Simulation summary

| crystal | case | functional | remark | result |
|---|---|---|---|---|
| Ru(0001)-(2×2) with 0.25 ML of O in hcp sites | C atom (in C6H5S; bonded to 2 C and S, and to Ru of the surface) of reacted PhSH (split into C6H5S (on O and Ru) and H (on Ru)), coverage 0.99 per nm² | RPBE ΔSCF on r2SCAN+rVV10 geometries | not checked against measurements; other products may be lower | core-level C 1s binding-energy shift (relative to C bonded to 2 C and S in gaseous PhSH, after adding the adsorbate-free surface's work function) -1.76 eV |
| gas-phase reaction AlH2(OMe) → AlH3 + HCHO | - | transition-state theory on r2SCAN-D4//PBE0-D3(BJ) | not checked against measurements; the saddle lies below the separated products | log10[k∞(200 °C)/s⁻¹] -8.7; log10[k∞(300 °C)/s⁻¹] -4.3; log10[k∞(400 °C)/s⁻¹] -1.2 |